Calculated properties

| Formula | Space group | Case | Method | DOS near EF (about ±0.4 eV) [states/eV per atom] |
|---|---|---|---|---|
| trigonal Ta4MoSi3C8 | P3m1 | substitutional germanium impurity at the carbon site (site 4 of 8), 1 in 24 | PBEsol | 0.377 |
| tetragonal Hf4RhCu | P4/mmm | neutral rhodium antisite on the hafnium site (next to 9 Hf and 4 Rh), 24-atom cell | r2SCAN | 0.701 |